We ran optPBE-vdW on rhombohedral SiSbTe3 in R-3, rhombohedral and found that its elastic stiffness c13 is 9.40 GPa, its elastic stiffness c33 is 19.48 GPa, its elastic stiffness c44 is 7.31 GPa and its Hill-averaged Poisson ratio is 0.264. When rhombohedral Zn<sub>2</sub>AgBa in R-3m is calculated with DFT (PBEsol), the elastic stiffness c13 is 21.25 GPa, the elastic stiffness c33 is 58.26 GPa, the elastic stiffness c44 is 7.98 GPa, the Hill-averaged Poisson ratio is 0.352, the v<sub>L</sub> (polycrystal) is 3.170 km/s and the aggregate shear-wave velocity V<sub>S</sub> is 1.513 km/s. When rhombohedral ZrBaP<sub>2</sub> in R-3m is calculated with DFT (PBEsol), the elastic stiffness c13 is 56.28 GPa, the elastic stiffness c33 is 153.4 GPa, the elastic stiffness c44 is 62.96 GPa, the Hill-averaged Poisson ratio is 0.256, the v<sub>L</sub> (polycrystal) is 5.189 km/s and the aggregate shear-wave velocity V<sub>S</sub> is 2.972 km/s. When tetragonal Co<sub>2</sub>FeMn in P4/mmm is calculated with DFT (PBEsol), the elastic stiffness c13 is 161.5 GPa, the elastic stiffness c33 is 335.1 GPa, the elastic stiffness c44 is 144.3 GPa, the maximum local spin moment is 2.842 μ_B and the Hill-averaged Poisson ratio is 0.272. We ran DFT (PBEsol) on rhombohedral MoBi<sub>6</sub>O<sub>12</sub> in R-3 and found that its elastic stiffness c13 is 57.28 GPa, its elastic stiffness c33 is 207.3 GPa, its elastic stiffness c44 is 29.21 GPa and its Hill-averaged Poisson ratio is 0.344. When tetragonal Al<sub>2</sub>GaBN<sub>4</sub> in I-4 is calculated with DFT (PBEsol), the elastic stiffness c13 is 174.3 GPa, the elastic stiffness c33 is 335.1 GPa, the elastic stiffness c44 is 200.3 GPa, the Hill-averaged Poisson ratio is 0.241, the Vickers hardness (empirical model) is 21.69 GPa and the v<sub>L</sub> (polycrystal) is 9.994 km/s. We ran DFT (PBEsol) on tetragonal AgCuAl2Te4 in I-42m, tetragonal and found that its elastic stiffness c13 is 45.08 GPa, its elastic stiffness c33 is 71.72 GPa, its elastic stiffness c44 is 27.38 GPa, its Hill-averaged Poisson ratio is 0.332, its v<sub>L</sub> (polycrystal) is 3.889 km/s and its aggregate shear-wave velocity V<sub>S</sub> is 1.949 km/s. We ran DFT (PBEsol) on tetragonal Al<sub>4</sub>InP<sub>5</sub> in I-4 and found that its elastic stiffness c13 is 63.62 GPa, its elastic stiffness c33 is 121.3 GPa, its elastic stiffness c44 is 55.86 GPa, its Hill-averaged Poisson ratio is 0.280, its Vickers hardness (empirical model) is 6.455 GPa and its v<sub>L</sub> (polycrystal) is 6.892 km/s. When tetragonal Na<sub>5</sub>BrI<sub>4</sub> in I4/mmm is calculated with DFT (PBEsol), the elastic stiffness c13 is 7.85 GPa, the elastic stiffness c33 is 37.21 GPa, the elastic stiffness c44 is 7.16 GPa, the Hill-averaged Poisson ratio is 0.269, the v<sub>L</sub> (polycrystal) is 2.865 km/s and the aggregate shear-wave velocity V<sub>S</sub> is 1.610 km/s. We ran DFT (PBEsol) on tetragonal Ga<sub>5</sub>P<sub>4</sub>Sb in I-4 and found that its elastic stiffness c13 is 53.99 GPa, its elastic stiffness c33 is 121.6 GPa, its elastic stiffness c44 is 60.28 GPa, its Hill-averaged Poisson ratio is 0.242, its Vickers hardness (empirical model) is 7.196 GPa and its v<sub>L</sub> (polycrystal) is 5.525 km/s. We ran DFT (PBEsol) on C38-type AlMnGe and found that its elastic stiffness c13 is 82.28 GPa, its elastic stiffness c33 is 268.1 GPa, its elastic stiffness c44 is 68.04 GPa, its maximum local spin moment is 1.766 μ_B, its Hill-averaged Poisson ratio is 0.294 and its v<sub>L</sub> (polycrystal) is 6.132 km/s. In the lab, it shows an ordered moment of 1.7 μB (Cu2Sb type, for Mn, M(I) site). We ran DFT (PBEsol) on rhombohedral Cu<sub>2</sub>AgNi in R-3m and found that its elastic stiffness c13 is 105.3 GPa, its elastic stiffness c33 is 268.5 GPa, its elastic stiffness c44 is 47.20 GPa, its Hill-averaged Poisson ratio is 0.343, its v<sub>L</sub> (polycrystal) is 4.954 km/s and its aggregate shear-wave velocity V<sub>S</sub> is 2.420 km/s. We ran r2SCAN meta-GGA on CrGeO4 in I41md and found that its elastic stiffness c13 is 174.8 GPa, its elastic stiffness c33 is 524.2 GPa, its elastic stiffness c44 is 148.2 GPa, its maximum local spin moment is 1.899 μ_B, its Hill-averaged Poisson ratio is 0.273 and its v<sub>L</sub> (polycrystal) is 8.935 km/s. When rhombohedral ZnNiBa<sub>2</sub> in R3m is calculated with DFT (PBEsol), the elastic stiffness c13 is 7.73 GPa, the elastic stiffness c33 is 22.57 GPa, the elastic stiffness c44 is 4.00 GPa, the Hill-averaged Poisson ratio is 0.333, the v<sub>L</sub> (polycrystal) is 2.354 km/s and the aggregate shear-wave velocity V<sub>S</sub> is 1.178 km/s. We ran DFT (PBEsol) on NaRhSe2 in R3m and found that its elastic stiffness c13 is 37.80 GPa, its elastic stiffness c33 is 72.69 GPa, its elastic stiffness c44 is 13.54 GPa and its Hill-averaged Poisson ratio is 0.329. When hexagonal Cu<sub>3</sub>Ti<sub>2</sub>Si in P6<sub>3</sub>/mmc is calculated with DFT (PBEsol), the elastic stiffness c13 is 97.14 GPa, the elastic stiffness c33 is 295.3 GPa, the elastic stiffness c44 is 88.62 GPa, the maximum local spin moment is 0.913 μ_B, the Hill-averaged Poisson ratio is 0.265 and the v<sub>L</sub> (polycrystal) is 6.544 km/s.